Calculated properties

## gaseous Eu(C4H14NSi2)3(thf)2 (C4H14NSi2 has SMILES C[SiH](C)[N-][SiH](C)C), derived from the crystal (space group P21/c, 4 formula units per primitive cell)
rev-vdW-DF2 results
dipole moment: 1.41 D
mean Eu-N bond length: 2.310 Å
mean Eu-O bond length: 2.443 Å